DFT results

reaction Ru(C2H5)Cp(CO)2* → Ru(cyclo[CCHCHCHCH])(C2H5)(CO)2* + H* on Ru(10-15) precovered with 8.9 CO per nm², in-plane cell area 1.69 nm² by rev-vdW-DF2 (remark: the barrier may be far too high, as the path may not begin at the reactant's lowest pose) → C-H bond length in the transition state (breaking bond) 1.55 Å, transition-state imaginary-mode wavenumber with immobile slab atoms, sign dropped 863 cm⁻¹, q_Bader(ads) at the TS -0.39 e, zero-point energy correction to the forward activation energy -0.16 eV
dissociation of adsorbed Ni(CH2CHCH2)2 into adsorbed Ni(CH2CHCH2)(CH2CHCH) and H on Ni/Si-terminated NiSi(111) at a preadsorbed Si coverage of 2.6 nm⁻², in-plane cell area 1.16 nm² by rev-vdW-DF2 (remark: the barrier may be too low, as DFT didn't follow the whole path) → C-H bond length in the transition state (breaking bond) 1.64 Å, transition-state imaginary-mode wavenumber with immobile slab atoms, sign dropped 798 cm⁻¹, q_Bader(ads) at the TS -0.55 e, zero-point energy correction to the forward activation energy -0.13 eV
dissociation of adsorbed CH3CHCH into adsorbed CH2CHCH and H on Ir(100) by rev-vdW-DF2 → C-H bond length in the transition state (breaking bond) 1.38 Å, transition-state imaginary-mode wavenumber with immobile slab atoms, sign dropped 611 cm⁻¹, q_Bader(ads) at the TS -0.20 e, zero-point energy correction to the forward activation energy -0.10 eV
dissociation of adsorbed Pt(C2H5)F5 into adsorbed Pt(C2H4)F5 and H on Pt(111) by rev-vdW-DF2 (remark: further bonds break past the saddle) → C-H bond length in the transition state (breaking bond) 1.64 Å, transition-state imaginary-mode wavenumber with immobile slab atoms, sign dropped 867 cm⁻¹, q_Bader(ads) at the TS -0.96 e, zero-point energy correction to the forward activation energy -0.14 eV
reaction C6H6* → cyclo[CCHCHCHCHCH]* + H* on Si-terminated Mo5Si3(110) by rev-vdW-DF2 → C-H bond length in the transition state (breaking bond) 1.64 Å, transition-state imaginary-mode wavenumber with immobile slab atoms, sign dropped 908 cm⁻¹, q_Bader(ads) at the TS -0.48 e, zero-point energy correction to the forward activation energy -0.11 eV
the reaction Cu(cod)* → Cu(cyclo[CH2CH2CHCHCH2CHCHCH])* + H* on Al/Cu-terminated θ-CuAl2(101), cod: 1,5-cyclooctadiene by rev-vdW-DF2 → C-H bond length in the transition state (breaking bond) 1.66 Å, transition-state imaginary-mode wavenumber with immobile slab atoms, sign dropped 431 cm⁻¹, q_Bader(ads) at the TS -1.22 e, zero-point energy correction to the forward activation energy -0.20 eV
reaction Rh(EtCp)(CO)2* → Rh(cyclo[C(CHCH3)CHCHCHCH])(CO)2* + H* on Rh(111) precovered with 5.7 NH per nm², in-plane cell area 1.57 nm² by rev-vdW-DF2 → C-H bond length in the transition state (breaking bond) 1.61 Å, transition-state imaginary-mode wavenumber with immobile slab atoms, sign dropped 772 cm⁻¹, q_Bader(ads) at the TS -0.42 e, zero-point energy correction to the forward activation energy -0.20 eV
reaction Ni(dmap)2* → Ni(CH3N(CH3)CH2C(CH3)O)(dmap)* + H* on Al/Ni-terminated NiAl(110) precovered with 1.8 dmap per nm², 1.64 nm² cell, dmap: 1-dimethylamino-2-propoxide by rev-vdW-DF2 (remark: the barrier may be too high, as the path starts above the reactants' lowest state; the layer rearranges into a higher form than its reference, and a lower one may exist; the search may have missed a lower arrangement of the layer) → C-H bond length in the transition state (breaking bond) 2.17 Å, transition-state imaginary-mode wavenumber with immobile slab atoms, sign dropped 311 cm⁻¹, q_Bader(ads) at the TS 0.07 e, zero-point energy correction to the forward activation energy -0.19 eV
reaction hfac* → CF3C(O)CC(CF3)O* + H* on Al/Cu-terminated η2-CuAl(001) (axes b < c < a), hfac: hexafluoroacetylacetonate by rev-vdW-DF2 (remark: a much lower path may exist) → C-H bond length in the transition state (breaking bond) 1.56 Å, transition-state imaginary-mode wavenumber with immobile slab atoms, sign dropped 1170 cm⁻¹, q_Bader(ads) at the TS -2.01 e, zero-point energy correction to the forward activation energy -0.20 eV
the reaction MoHCp(CO)3* + O* → MoH(cyclo[CCHCHCHCH])(CO)3* + OH* on Mo(110) precovered with 11.4 O per nm², 1.75 nm² cell by rev-vdW-DF2 (remark: the layer has a lower arrangement that the search missed; the barrier may be far too high, as the path may not begin at the reactant's lowest pose; the layer rearranges into a higher form than its reference, and a lower one may exist) → C-H bond length in the transition state (breaking bond) 1.39 Å, H-O bond length in the transition state (forming bond) 1.26 Å, transition-state imaginary-mode wavenumber with immobile slab atoms, sign dropped 1350 cm⁻¹, q_Bader(ads) at the TS -1.94 e, zero-point energy correction to the forward activation energy -0.12 eV
surface reaction CH2CHCH2(a) → CH2CCH2(a) + H(a) on the Si termination of NiSi2(111) in the presence of 2.6 preadsorbed Si atoms per nm², in-plane cell area 1.15 nm² by rev-vdW-DF2 (remark: the surface itself rearranges) → C-H bond length in the transition state (breaking bond) 1.42 Å, transition-state imaginary-mode wavenumber with immobile slab atoms, sign dropped 1036 cm⁻¹, q_Bader(ads) at the TS -1.15 e, zero-point energy correction to the forward activation energy -0.22 eV
decomposition of chemisorbed or physisorbed CH3OH to surface-bound CH2OH and H on Al/Ru-terminated RuAl(110) by rev-vdW-DF2 → C-H bond length in the transition state (breaking bond) 1.47 Å, transition-state imaginary-mode wavenumber with immobile slab atoms, sign dropped 841 cm⁻¹, q_Bader(ads) at the TS -0.17 e, zero-point energy correction to the forward activation energy -0.16 eV
the reaction Co(EtCp)2* → Co(cyclo[C(CHCH3)CHCHCHCH])(EtCp)* + H* on Si-terminated CoSi2(111) precovered with 4.7 I per nm², 1.49 nm² cell by rev-vdW-DF2 → C-H bond length in the transition state (breaking bond) 1.63 Å, transition-state imaginary-mode wavenumber with immobile slab atoms, sign dropped 1086 cm⁻¹, q_Bader(ads) at the TS 0.17 e, zero-point energy correction to the forward activation energy -0.20 eV
C2H4(ads) → CH2CH(ads) + H(ads) on Al-terminated Ni2Al3(10-11) by rev-vdW-DF2 → C-H bond length in the transition state (breaking bond) 1.85 Å, transition-state imaginary-mode wavenumber with immobile slab atoms, sign dropped 712 cm⁻¹, q_Bader(ads) at the TS -1.56 e, zero-point energy correction to the forward activation energy -0.17 eV
reaction Mo(C6H6)* → Mo(cyclo[CCHCHCHCHCH])* + H* on Si-terminated Mo3Si(110) precovered with 17.7 Si per nm², in-plane cell area 1.35 nm² by rev-vdW-DF2 (remark: the barrier may be far too high, as the path may not begin at the reactant's lowest pose; the surface itself rearranges; the search may have missed a lower arrangement of the layer; the barrier may be too low, as DFT didn't follow the whole path) → C-H bond length in the transition state (breaking bond) 1.55 Å, transition-state imaginary-mode wavenumber with immobile slab atoms, sign dropped 774 cm⁻¹, q_Bader(ads) at the TS 0.00 e, zero-point energy correction to the forward activation energy -0.18 eV
bond cleavage in adsorbed CH3CH2CHC yielding CH3CHCHC* + H* on the Mo/Si termination of tetragonal MoSi2(110) by rev-vdW-DF2 → C-H bond length in the transition state (breaking bond) 1.59 Å, transition-state imaginary-mode wavenumber with immobile slab atoms, sign dropped 764 cm⁻¹, q_Bader(ads) at the TS -1.85 e, zero-point energy correction to the forward activation energy -0.13 eV